At the transition-state theory on optB88-vdW//r2SCAN+rVV10 level, the reaction ZnEt2 → C4H9Zn* + H* (by C-H scission; ZnEt2 = diethylzinc) on clean (110) facet of Mo (1.12 nm² cell, gas at 10 Pa) (remark: r2SCAN+rVV10 missed its lab check on sticking probabilities; other bonds change too; with estimated vibrations) shows a log10 of the rate constant of the reverse reaction in s⁻¹ at 250 °C of 1.0.

According to transition-state theory on r2SCAN+rVV10, the reaction Hf(NO3)4 → Hf(NO3)3* + NO3* on hydroxylated monoclinic ZrO2(-111), with 4.5 bridging OH per nm² (1.33 nm² cell, gas at 10 Pa) (remark: this method missed its lab check on sticking probabilities; a higher saddle may lie on the way) has a log10 of the rate constant of the reverse reaction in s⁻¹ at 250 °C of 7.7.

At the transition-state theory on r2SCAN+rVV10 level, the reaction Ru(C6H6)(chd) → Ru(chd)* + C6H6* (Ru(C6H6)(chd) = (benzene)(1,3-cyclohexadiene)ruthenium) on clean (0001) facet of Co (0.84 nm² cell, gas at 10 Pa) (remark: this method missed its lab check on sticking probabilities; a higher saddle may lie on the way; crowded by its periodic images; the saddle may be that of another motion) shows a log10 of the rate constant of the reverse reaction in s⁻¹ at 250 °C of 2.0.

According to transition-state theory on rev-vdW-DF2//r2SCAN+rVV10, the reaction O-H* + Hf(OtBu)4 → O-Hf(OtBu)3* + tBuOH (Hf(OtBu)4 = tetrakis(tert-butoxo)hafnium) at a full inhibitor layer of trimethoxy(propyl)silane (bound by Si(nPr)(OMe)3 + H* → SiC5H13O2* + CH4O; 2.5 per nm²), less one molecule per cell, on a-HfO2 with a surface OH coverage of 6.7 per nm² (1.19 nm² cell, gas at 10 Pa) (remark: not checked against measurements; from a constrained structure, not a true saddle; one patch of a glass that a learned potential made; the top may be a constrained point on the way into the layer; with estimated vibrations) has a log10 of the rate constant of the reverse reaction in s⁻¹ at 250 °C of 9.1 and a base-10 logarithm of the reactive sticking coefficient, 250 °C of -15.2.